Simulation summary

Task: estimate the rev-vdW-DF2 on r²SCAN+rVV10 geometries result for the reaction Ga-O + H2S → Ga-SH + H-O of one molecule with one Ga-O bond in non-crystalline Ga2O3 (at one 1.79 Å bond picked for a low transition state and for a low product, with the attacked Ga bonded to 4 O, and the leaving O to 2 Ga at an angle of 103° to the bond) (remark: the same calculation in r2SCAN+rVV10 missed its lab check on reaction energies; a learned potential made the glass; other bonds change too; the search is unsure in glasses with a metal; the molecule falls apart with next to no barrier; the attacked bond doesn't fully break).
Answer: Δ_rE relative to the infinitely separated molecule and glass, negative if exoergic -0.84 eV